Calculated properties

PBEsol+D3(BJ) run on Al2 Ga1 In1 N4 [P-42m, no. 111], +2% (001) biaxial strain finished: theoretical band gap = 1.91 eV
HSE run on Li2 S3 Se1 Sn1 Zn1 [P1, no. 1] finished: theoretical band gap = 3.12 eV
HSE run on MgY2 [P4/mmm] finished: theoretical band gap = 0.00 eV
HSE run on rhombohedral lanthanum aluminate [R-3c, no. 167] finished: theoretical band gap = 5.32 eV; vs experiment: band gap 5.6 eV (perovskite)
HSE run on Cs2CaI4 [I4/mmm] finished: theoretical band gap = 4.78 eV
HSE run on Al2 Na2 O1 Se3 [C2, no. 5] finished: theoretical band gap = 3.15 eV
evGW@r2SCAN run on Cl1 H2 Hg1 N1 [Pmma, no. 51], -1% [010] uniaxial strain finished: theoretical band gap = 5.48 eV
vdW-DF2 run on GaAl4N2Sb3 [I-4m2] finished: theoretical band gap = 0.00 eV